First-principles data

[MGGAC] Zn2Mn2N in P4/mmm: density of states within about 0.2 eV of the Fermi energy = 0.603 states/eV per atom, spin polarization near the Fermi level = -49.69 %, maximum site-projected spin moment = 3.936 μ_B
[PBEsol] RhKS2 in R3m: calculated VBM–CBM gap = 0.96 eV
[PBEsol] Ga2Mn in I4/mmm: density of states within about 0.2 eV of the Fermi energy = 0.476 states/eV per atom, ⟨vF⟩ = 2.868 10⁵ m/s, spin polarization near the Fermi level = -79.63 %, modulus of rigidity (Hill average) = 46.27 GPa, isotropic Young's modulus in the Voigt–Reuss–Hill (VRH) scheme = 125.6 GPa, c11 = 177.9 GPa
[r²SCAN] ZnMnF4 in P-1 (remark: not the ground state): cell volume per atom = 12.1 Å³/atom
[MACE-MPA-0+D3(BJ) (machine-learned potential)] La2AsN in R-3m: energy relative to the ordered P4/mmm structure = -249.2 meV/atom
[GLLB-SC] CSe2 in Pa-3: electron effective mass m* = 1.84 m₀
[r²SCAN] Pt2NiCo21 in Immm: density of states within about 0.4 eV of the Fermi energy = 0.863 states/eV per atom, spin polarization near the Fermi level = -70.11 %, maximum site-projected spin moment = 2.005 μ_B
[r²SCAN] Cu5Zn2Ni in Pmmm: E_form = -0.05 eV atom⁻¹
[r²SCAN] trirutile Ta2ZnO6: lattice parameter a = 4.746 Å, cell parameter along the c axis = 9.209 Å, volumetric mass density = 8.378 g/cm^3, avg. NN distance rNN = 1.996 Å, minimum distance from O to its nearest neighbors = 1.979 Å, longest center-to-vertex distance in the O coordination polyhedron = 2.130 Å
[HSE06] AgBaPO4 in I-4: optical transition energy (median) = 12.87 eV
[LDA] trirutile-type Ta2MgO6, -4.5% equibiaxial strain in (001), other strain components zero (remark: doubtful): electron effective mass m* = 1.01 m₀
[r²SCAN+rVV10] TiMnTe4 in P-3m1, -1.5% biaxial strain in the (0001) plane: calculated VBM–CBM gap = 0.00 eV
[LDA] RuAl3Co2 in P3m1: density of states within about 0.2 eV of the Fermi energy = 1.013 states/eV per atom, spin polarization near the Fermi level = -24.16 %, maximum site-projected spin moment = 1.637 μ_B
[EAM (force field)] Au7Al in P2/m: modulus of rigidity (Hill average) = 26.34 GPa, isotropic Young's modulus in the Voigt–Reuss–Hill (VRH) scheme = 74.63 GPa, Voigt-Reuss-Hill Poisson ratio ν_VRH = 0.416, polycrystalline longitudinal elastic wave velocity vl = 3.274 km/s, speed of sound (shear waves, polycrystal) = 1.238 km/s, elastic Debye temperature θD = 162.7 K
[PBEsol] TaSiC2 in P-4m2, fixed TiSiC2 cell (remark: without LO-TO splitting): highest Γ-point phonon frequency = 761 cm-1
[WC] Co5V4Sb5 in I-4, +2% equibiaxial strain in (100), other strain components zero (remark: doubtful): hole effective mass (harmonic mean over directions) = 1.687 m₀
[OFR2] CuAl2O4 in Fd-3m, at 9 GPa: density of states within about 0.4 eV of the Fermi energy = 0.441 states/eV per atom, spin polarization near the Fermi level = -82.92 %, maximum site-projected spin moment = 0.648 μ_B
[r²SCAN+D4] CTe2 in Ibam, at 6 GPa: cell volume per atom = 21.5 Å³/atom
[vdW-DF2] Sn5RuSc in P4/mmm: E_form = 0.07 eV atom⁻¹
[PBEsol] RuSrBa2O6 in Fm-3m (remark: doubtful: two programs disagree under PBEsol): modulus of rigidity (Hill average) = 28.89 GPa, isotropic Young's modulus in the Voigt–Reuss–Hill (VRH) scheme = 79.93 GPa, Voigt-Reuss-Hill Poisson ratio ν_VRH = 0.383, polycrystalline longitudinal elastic wave velocity vl = 5.020 km/s, speed of sound (shear waves, polycrystal) = 2.183 km/s, elastic Debye temperature θD = 295.5 K
[r²SCAN] FeCo4Ni8 in C2/m, at 8 GPa (remark: doubtful: the average over energy may be far from the value at the Fermi level itself, and can even change the other way): density of states within about 0.4 eV of the Fermi energy = 0.861 states/eV per atom
[WC] HfIrIn5 in P4/mmm: density of states within about 0.2 eV of the Fermi energy = 0.452 states/eV per atom
[optB88-vdW] Pd3BaGe in I4mm (remark: doubtful: it includes the strain energy of another functional's geometry): E_form = -0.64 eV atom⁻¹
[SCAN] PdCoLaSb2 in P4/nmm: density of states within about 0.2 eV of the Fermi energy = 0.393 states/eV per atom